| crystal | space group | case | functional | remark | result |
|---|---|---|---|---|---|
| ordered Sn0.4Si0.6 | Cm, monoclinic | - | LDA | - | volume per atom 25 Å³/atom |
| PbBi2ZrO6 | R32, rhombohedral | at 6 GPa | HSE06 | - | computed direct band gap 1.562 eV |
| BaSrTi2O6 | P4/mmm | -0.75% biaxial strain in the (001) plane | PET-OMat-S (machine-learned potential) | - | volume per atom 13 Å³/atom |
| ordered Hf0.5Zr0.5Se2 | P-4m2, tetragonal | - | PBE0 | - | computed direct band gap 1.793 eV |
| AlBNAs | P-6m2, hexagonal | -0.5% biaxial strain in the (0001) plane | PBE+D3(BJ) | - | cell length a 3.240 Å; unit cell dimension c 6.625 Å; mass per unit volume 3.493 g/cm^3; nearest-neighbor distance averaged over all atoms 1.871 Å; minimum distance from Al to its nearest neighbors 1.871 Å; longest Al bond length in the first coordination shell 1.871 Å |
| K3NaMnCl6 | R-3c, rhombohedral | spins ferromagnetic | r2SCAN | - | highest spin magnetic moment among all atomic sites 4.479 μ_B |
| Li2Nb2O3S3 | R3, rhombohedral | - | SevenNet-l3i5 (machine-learned potential) | without LO-TO splitting | top zone-centre optical mode 704 cm-1 |
| BaAl4 | I4/mmm | -1.5% uniaxial strain along [001] | LAK | - | N(E) within ~0.2 eV of E_F 0.253 states/eV per atom |
| CdMg3O4 | P3m1 | - | PBE | - | electron band mass 0.33 m0 |
| Ta3Mo3N4 | P4mm | +1% uniaxial strain along [110] | PBE | - | cell length a 3.057 Å; unit cell dimension c 12.62 Å; mass per unit volume 12.49 g/cm^3; nearest-neighbor distance averaged over all atoms 2.173 Å; minimum distance from N to its nearest neighbors 2.130 Å; longest N bond length in the first coordination shell 2.269 Å |
| ZrTiSnSe6 | - | 2D form, -1.2% biaxial strain in its plane | r2SCAN | - | ionization potential 5.9 eV |
| B1 HfC | - | - | AM05 | without LO-TO splitting | top zone-centre optical mode 455 cm-1 |